DFT results

SnHfO4 (P-421m, tetragonal) / DFT (r2SCAN) / mean electron mass: 0.43 electron masses
ZrSn3S8, sheet, uniaxial strain εyy = +0.75%, y in-plane and ⊥ shortest lattice vector / DFT (PBE) / mean electron mass: 0.38 electron masses